{"compound": "Hf0.5Zr0.5O2 (polar orthorhombic, No. 29) doped with La on 6.25% of cation sites and H on 3.12% of anion sites", "system": "zero stress, single Hf15Zr15La2O62H2 SQS, single domain, axis 1 ∥ long axis, axis 3 ∥ P (fluorite reference)", "method": "r2SCAN+rVV10", "remark": "not checked against measurements", "elastic stiffness coefficient c44 (Voigt notation) [GPa]": 90, "elastic stiffness coefficient c55 (Voigt notation) [GPa]": 86, "elastic stiffness coefficient c66 (Voigt notation) [GPa]": 120}
{"compound": "anion-doped polar o-HfO2 with 1.56% of the anion sites occupied by C and 1.56% of the O sites vacant as charge compensation", "system": "stress-free Hf32CO62 cell, monodomain, 1 = long axis, 3 = polarization direction with fluorite as the nonpolar reference", "method": "r2SCAN+rVV10", "remark": "not checked against measurements", "elastic stiffness coefficient c44 (Voigt notation) [GPa]": 91, "elastic stiffness coefficient c55 (Voigt notation) [GPa]": 88, "elastic stiffness coefficient c66 (Voigt notation) [GPa]": 124}
{"compound": "polar orthorhombic (Pca21) ZrO2 with Mg on 6.25% of the cation sites and Ta on 12.5% of the cation sites", "system": "stress-free, one quasi-random Zr26Ta4Mg2O64 cell, single domain, axis 1 the long one and 3 along the polarization as counted from fluorite", "method": "DFT-HSE06", "remark": "not checked against measurements", "elastic stiffness coefficient c44 (Voigt notation) [GPa]": 84, "elastic stiffness coefficient c55 (Voigt notation) [GPa]": 70, "elastic stiffness coefficient c66 (Voigt notation) [GPa]": 112}
{"compound": "polar orthorhombic (Pca21) Hf0.5Zr0.5O2 with Sc on 12.5% of the cation sites and Mo on 6.25% of the cation sites", "system": "stress-free, one quasi-random Hf13Zr13Sc4Mo2O64 cell, single domain, axis 1 the long one and 3 along the polarization as counted from fluorite", "method": "DFT-HSE06", "remark": "not checked against measurements", "elastic stiffness coefficient c44 (Voigt notation) [GPa]": 82, "elastic stiffness coefficient c55 (Voigt notation) [GPa]": 58, "elastic stiffness coefficient c66 (Voigt notation) [GPa]": 105}
{"compound": "HfO2 (polar orthorhombic, No. 29) doped with Ba and W on 3.12% and 3.12% of the cation sites respectively", "system": "zero stress, single Hf30BaWO64 SQS, single domain, axis 1 ∥ long axis, axis 3 ∥ P (fluorite reference)", "method": "DFT-r2SCAN", "remark": "not checked against measurements", "elastic stiffness coefficient c44 (Voigt notation) [GPa]": 90, "elastic stiffness coefficient c55 (Voigt notation) [GPa]": 78, "elastic stiffness coefficient c66 (Voigt notation) [GPa]": 120}
{"compound": "polar orthorhombic (Pca21) HfO2 with La on 12.5% of the cation sites and compensating vacancies on 3.12% of the O sites, with the dopants filling adjacent cation planes in turn, normal to the polar phase's b axis", "system": "stress-free, Hf28La4O62 cell, single domain, axis 1 the long one and 3 along the polarization as counted from fluorite", "method": "DFT-r2SCAN", "remark": "not checked against measurements", "elastic stiffness coefficient c44 (Voigt notation) [GPa]": 84, "elastic stiffness coefficient c55 (Voigt notation) [GPa]": 68, "elastic stiffness coefficient c66 (Voigt notation) [GPa]": 95}
{"compound": "Hf0.5Zr0.5O2 (polar orthorhombic, No. 29) doped with Sc and P on 6.25% and 6.25% of the cation sites respectively", "system": "zero stress, single Hf14Zr14Sc2P2O64 SQS, single domain, axis 1 ∥ long axis, axis 3 ∥ P (fluorite reference)", "method": "DFT (LDA)", "remark": "not checked against measurements; linear only in small strains", "elastic stiffness coefficient c44 (Voigt notation) [GPa]": 82, "elastic stiffness coefficient c55 (Voigt notation) [GPa]": 74, "elastic stiffness coefficient c66 (Voigt notation) [GPa]": 112}